## oxygen vacancy after NH addition in the near-interface region of an all-amorphous SiO2-on-InGaZnO4 stack (model #2), 0.5 Å into the amorphous InGaZnO4 from interface 2
HSE06 results
remark: one site in one model; the defect moves or rebonds away from this site; a lower structure may be missing; not checked against measurements
binding energy (positive if bound) relative to a free NH radical (Fermi level at mid-gap of amorphous InGaZnO4): 2.05 eV
binding energy (positive if bound) relative to a free NH radical (Fermi level at the CBM of amorphous InGaZnO4): 4.67 eV